Computed values

1. 4H-SiC, V_Si-V_C pair, 4H polytype, charge 0, spin 1, on the hexagonal site of Si and the quasi-cubic site of C, about Cs symmetry, nucleus: Si with 4 C at 1.83 to 1.90 Å, 1.83 Å from the atom with the most spin: HSE (remark: the ground state is unsure) ∫(ρ↑ − ρ↓) dV over the atom's Voronoi cell 0.015 electrons, atomic s spin population ρ_s (PAW sphere) -0.002 electrons, p-orbital spin population in the atom's PAW sphere -0.004 electrons, integrated d spin density inside the atomic PAW sphere 0.010 electrons
2. Si-I, Ti_Si, charge -1, spin 1/2, about D2d symmetry, nucleus: Si with 4 Si at 2.36 Å, 6.66 Å from the atom with the most spin, mean of 8 alike: DD-PBE0 on HSE06 geometries (remark: sensitive to the k-mesh) ∫(ρ↑ − ρ↓) dV over the atom's Voronoi cell 0.001 electrons
3. alpha-quartz SiO2 in P3221, interstitial Pt, charge -1, spin 1/2, about C1 symmetry, nucleus: Si with 4 O at 1.66 to 1.86 Å and 1 Pt at 2.20 Å, 2.2 Å from the atom with the most spin: PBEsol on HSE06 geometries (remark: this charge is never the stable one) ∫(ρ↑ − ρ↓) dV over the atom's Voronoi cell 0.045 electrons
4. β-Si₃N₄, C_Si-Al_Si pair, charge 0, spin 1/2, about C1 symmetry, nucleus: Si with 4 N at 1.72 to 1.74 Å, 1.72 Å from the atom with the most spin, the higher in isotropic coupling's size of 2 such: HSE ∫(ρ↑ − ρ↓) dV over the atom's Voronoi cell 0.007 electrons, atomic s spin population ρ_s (PAW sphere) -0.004 electrons, p-orbital spin population in the atom's PAW sphere -0.006 electrons, integrated d spin density inside the atomic PAW sphere 0.009 electrons
5. monoclinic HfO₂, Tiᵢ, charge -1, spin 1/2, about C1 symmetry, nucleus: Hf with 7 O at 2.10 to 2.28 Å and 1 Ti at 2.58 Å, 2.58 Å from the atom with the most spin: r2SCAN on HSE06 geometries ∫(ρ↑ − ρ↓) dV over the atom's Voronoi cell 0.217 electrons